Simulation summary

compound  symmetry  system  theory  remark  result  experiment
ScInAlN3  P2/m  -  HSE06 hybrid DFT  -  computed widest band gap in the vicinity of the Fermi level 2.412 eV; computed occupied-unoccupied gap 2.412 eV  -
ScTl2BiS4  P2/m  neutral H interstitial, 32-atom cell  GAM  -  computed widest band gap in the vicinity of the Fermi level 1.056 eV; computed occupied-unoccupied gap 0.000 eV  -
monoclinic Al2FeLiO6  #12  substitutional Mn impurity at the Fe site, site fraction 1/5  DFT (PBEsol)  not the ground state; doubtful  computed widest band gap in the vicinity of the Fermi level 0.253 eV  -
CdGeP2 chalcopyrite  -  -  BEEF-vdW  -  computed widest band gap in the vicinity of the Fermi level 0.894 eV; computed occupied-unoccupied gap 0.894 eV  band gap = 1.8 eV (0 K)
triclinic NiAgSO4F  #2  neutral Ni vacancy (site 1 of 2), periodic cell with 32 atoms  HSEsol  -  computed widest band gap in the vicinity of the Fermi level 3.548 eV; computed occupied-unoccupied gap 0.163 eV; net spin magnetic moment per cell 4 μ_B; highest spin moment of any atom 1.783 μ_B  -
orthorhombic V2Mg3O8  #64  substitutional W impurity at the Mg site (site 1 of 2), site fraction 1/6  DD-RSH-CAM  -  computed widest band gap in the vicinity of the Fermi level 1.514 eV; computed occupied-unoccupied gap 1.013 eV; net spin magnetic moment per cell 4 μ_B  undoped V2Mg3O8 (Cmce): optical gap = 3.85 eV (fundamental absorption boundary, optical absorption)
rhombohedral ZnGaInO4  #160  substitutional Ge impurity at the Zn site, site fraction 1/4  DFT (PBEsol)  -  computed widest band gap in the vicinity of the Fermi level 0.844 eV; computed occupied-unoccupied gap 0.289 eV  undoped ZnGaInO4 (R-3m): band gap = 3.5 eV (single crystal)
tetragonal Zn2CdMgS4  #121  substitutional Hg impurity at the Zn site, site fraction 1/8  HSE06 hybrid DFT  -  computed widest band gap in the vicinity of the Fermi level 2.924 eV; computed occupied-unoccupied gap 2.924 eV  -
MgSnP2O8  C2/m  As substituting for P, 1 in 6  HSE06 hybrid DFT  -  computed widest band gap in the vicinity of the Fermi level 4.818 eV; computed occupied-unoccupied gap 4.818 eV  -
tetragonal Ga2CuLiSe4  #121  -  DD-RSH-CAM  -  computed widest band gap in the vicinity of the Fermi level 2.075 eV; computed occupied-unoccupied gap 2.075 eV  -
tetragonal RhCs4O4  #87  substitutional N impurity at the O site, site fraction 1/16  HSE06 hybrid DFT  not the ground state  computed widest band gap in the vicinity of the Fermi level 1.846 eV; computed occupied-unoccupied gap 1.846 eV; net spin magnetic moment per cell 9 μ_B; highest spin moment of any atom 1.548 μ_B  -
triclinic K2B2S7  #2  -  HSE06 hybrid DFT  -  computed widest band gap in the vicinity of the Fermi level 3.734 eV; computed occupied-unoccupied gap 3.734 eV  -